Task: estimate the DFT-r2SCAN result for Ba3Mg6Cu2AgIn3 in No. 42 (remark: doubtful: it includes the strain energy of another functional's geometry).
Answer: alloy formation enthalpy from the I4mm parent compounds BaMg2AgIn and BaMg2CuIn -6.048 meV atom⁻¹